[r2SCAN shifted to the HSE06 gap] Mo6S8Zr [R-3, no. 148]: real part of the refractive index at 589 nm with the electric field perpendicular to c = 4.32, refractive index along the c axis at 589 nm = 3.90
[r2SCAN+rVV10 shifted to the HSE06 gap] BaCd2Sb2 [P-3m1, no. 164]: real part of the refractive index at 589 nm with the electric field perpendicular to c = 4.63, refractive index along the c axis at 589 nm = 5.08